First-principles data

| Formula | Space group | Method | Result |
|---|---|---|---|
| La2IrAs | Fm-3m, #225 | r2SCAN+rVV10 | average volume per atom 24.3 Å³ per atom |
| In2TeSe2 | I4_1md, #109 | DFT (PBEsol) | average volume per atom 34.1 Å³ per atom |
| Mg2PtCu | Fm-3m | isotropic Eliashberg theory in r2SCAN | Tc obtained from the isotropic Eliashberg equations with the r²SCAN functional 0.0 K |
| KZnAs | P-6m2, #187 | r2SCAN+rVV10 | enthalpy of formation -0.58 eV/atom |
| Sb2PoTe2 | R-3m, #166 | HSE06 hybrid DFT | theoretical band gap 0.08 eV |
| ScIn(BO3)2 | R-3 | r2SCAN meta-GGA | average volume per atom 10.2 Å³ per atom |
| Y2Se3Br | Cmcm | rev-vdW-DF2 | density 4.96 g/cm^3; signed distance to the hull of all other phases (positive above) 49 meV/atom; electronic DOS g(EF) 0.21 per eV per atom |
| CsGaTe2 | C2/c | r2SCAN+rVV10 | net magnetization 0.00 μB/atom |